clean Pt(111), surface Pt atom (bonded to 9 Pt, and to Co of the adsorbate; level with the adsorbate-free surface's top heavy atom) beside the adsorbed product of the step CCTBA → CO* + C11H10Co2O5* (CCTBA dissociates at its Co-C bond), θ = 0.94 nm⁻² by PBEsol ΔSCF on r2SCAN+rVV10 geometries (remark: its lab check passed, but had no case like this; the program warned about the relaxation's electronic state; the product may have lower forms) -> core-level Pt 4f7/2 binding energy (from the Fermi level, calibrated to one measured line) 70.94 eV, core-level Pt 4f7/2 binding-energy shift (relative to the substrate's own line) -0.12 eV